First-principles data

[hybrid DFT (HSE06)] RhCu5 (Cmmm), (100) facet, 3.7-Å-thick slab: work function = 4.62 eV
[DFT (r2SCAN)] InBi (P4/nmm), (101) facet, 10.4-Å-thick slab: work function = 4.04 eV
[r2SCAN+rVV10] ScCo4Sn2Ge4 (I-42m), (001) facet, 12.4-Å-thick slab: work function = 5.00 eV
[DFT (r2SCAN)] TiIrCoAl (P4mm), (110) facet, 4.3-Å-thick slab: work function = 4.73 eV